With PBEsol ΔSCF on r2SCAN geometries, we obtain for B substituting for Ga neighboring a N self-interstitial in hexagonal GaN (charge -1, atom: N with 1 B at 1.44 Å, 1 N at 1.47 Å and 1 Ga at 2.00 Å, part of the defect) (remark: such values missed their lab check) a N 1s binding energy shift with respect to the pristine bulk of -0.97 eV.
Calculations on an O atom (bonded to 4 Ga; to 3 Ga without the defect; 3.49 Å from the defect) at an O vacancy holding one H (charge -1; as H on metal; the missing O was bonded to 3 Ga; nearest metals Ga at 1.3 Å, Ga at 1.6 Å, Ga at 2.6 Å, Ga at 3.5 Å and Ga at 3.5 Å) in amorphous Ga2O3 with LAK on r2SCAN geometries (remark: such values missed their lab check; a learned potential made the glass; metals trap two of the electrons, and in HSE06 such forms are almost never as stable as charge +1) yield a C_Q(¹⁷O) of 2.44 MHz.
With r2SCAN+rVV10, we obtain for an isolated slab with 2 metal-atom layers built from bulk ferroelectric Pca21 ZrO2 in the (010) orientation (polar axis along c, 2 H2O adsorbed on each surface per 27 Å² cell) (remark: the same calculation in HSE06 missed its lab check; sensitive to the arrangement of H; the k-mesh can miss a band edge) an IP (bulk VBM, average of both sides) of 7.01 eV.
With PBE0-D3(BJ)//ωB97X-D3(BJ), we obtain for the product complex of the gas-phase silylation Cu(Me-amd) + SiH4 → Cu(SiH3) + HMe-amd (singlet; HMe-amd: N,N'-dimethylacetamidine, Me-amd: N,N'-dimethylacetamidinate) (remark: not checked against measurements) a H − H(separated reactants) at 298 K of -165.5 kJ mol⁻¹.
With r2SCAN + T-matrix, we obtain for Rh substituting for C in 4H-CSi [P6_3mc] (4H, C(k) site, q = +1) (remark: not checked against measurements; the defect's scattering is probably a little low; a weak resonance can come from the cell's size) a resonance frequency for phonon scattering of 2.3 THz.
Calculations on an O self-interstitial neighboring an O self-interstitial in alpha-quartz O2Si (charge -1, spin 1/2, about C1 symmetry, nucleus: Si with 4 O at 1.59 to 1.63 Å, 3.21 Å from the atom with the most spin) with PBEsol on HSE06 geometries yield an integrated spin magnetization in the atom's Voronoi volume of 0.000 electrons.
Calculations on interstitial Ni inside the layer in free-standing monolayer 2H-MoTe2 with HSE06 (remark: a charge is only barely stable) yield a charge state with the lowest formation energy at midgap EF of 0.00 e, a most positive stable charge state of 1 e and a lower limit of the stable charge-state range of -1 e.
With rev-vdW-DF2, we obtain for a parallel bilayer of SnSe2 sliding from AbC AbC to AbC BcA stacking (atomic planes listed from the bottom, A/B/C for anions and a/b/c for cations) (remark: not checked against measurements) an in-plane lattice constant held at the single-layer value of 3.838 Å.
With PBEsol + Boltzmann transport with electron-phonon scattering, we obtain for C11b MoSi2 (remark: the same calculation in r2SCAN missed its lab check on Hall coefficients for a constant mean free path) an ordinary Hall effect (OHE) coefficient in a weak a-axis magnetic field at 295 K (negative for electrons) of -2.43 ×10⁻¹⁰ m³/C, an ordinary part of the weak-field Hall coefficient at 295 K for H//c (RH < 0 if electron-like) of 51.2 ×10⁻¹⁰ m³/C, a direction-averaged ordinary low-field Hall coefficient RH at 295 K (negative for electrons) of 15.5 ×10⁻¹⁰ m³/C and a phonon-limited μH at 295 K (from directional averages) of 100 cm2/V·s.
Calculations on B substituting for Al neighboring O substituting for N in wurtzite AlN [P6_3mc] (charge +1, Cs symmetry, atom: the defect's O, with 3 Al as neighbours) with r²SCAN yield a maximum eigenvalue of the atom's 3×3 on-site Hessian block (all other atoms frozen) of 21.2 eV/Å², a self-force constant along the middle principal axis with the rest of the lattice frozen of 19.6 eV/Å² and a self-force constant along the softest principal axis with the rest of the lattice frozen of 8.21 eV/Å².
With ωB97M-V//ωB97X-D3(BJ), we obtain for the gas-phase electron-impact dissociative ionization e + F3NO → NF3⁺ + O + 2e (remark: not checked against measurements) a thermochemical onset at 0 K of 15.34 eV.
With harmonic transition-state theory on optB88-vdW//rev-vdW-DF2, we obtain for the reaction tmm* → CH2C(CH)CH2* + H* on Ru(0001) (tmm: trimethylenemethane) (remark: the same calculation in rev-vdW-DF2 missed its lab check on barriers) a log10 of the forward rate constant in s⁻¹ at 200 °C of 5.0, a log10 of the forward rate constant in s⁻¹ at 300 °C of 6.4, a log10 of the forward rate constant in s⁻¹ at 400 °C of 7.4 and a base-10 logarithm of the per-site reverse rate constant in s⁻¹ at 300 °C and unit coverages of 8.0.
With r²SCAN, we obtain for an O self-interstitial in c-In2O3 (q = 0) a Bader partial charge q on one oxygen atom lying 4.1 Å from the defect center of -1.28 e and a Bader partial charge q on one oxygen atom lying 5.3 Å from the defect center of -1.28 e.
With RPBE ΔSCF on r2SCAN+rVV10 geometries, we obtain for a surface Mo atom (bonded to 10 Mo, and to F and B of the adsorbate; 0.1 Å above the adsorbate-free surface's top heavy atom; one of 3 alike) beside intact adsorbed BF3 on Mo(110) (clean surface) (surface coverage 0.89 nm⁻²) (remark: its lab check passed, but had no case like this) a Mo 3d5/2 core-level binding energy relative to EF (calibrated against one experimental peak) of 227.85 eV and a Mo 3d5/2 relative binding energy (substrate line set to zero) of -0.04 eV.
Calculations on the reaction WOF2* → WOF* + F* on W(110) with rev-vdW-DF2 (remark: this method puts whole depositions too far uphill) yield a surface reaction energy ΔE, each adsorbate in its own cell of -0.29 eV.
With r2SCAN+rVV10, we obtain for SiHMe3 adsorbed on amorphous Al2O3 with 7.2 OH per nm² (not dissociated, surface concentration 0.90E14 cm-2) (remark: not checked against measurements; one small patch, and a learned potential made the glass; the surface is metastable, as it has a lower form) an energy of adsorption, negative when adsorption is favorable of -0.59 eV.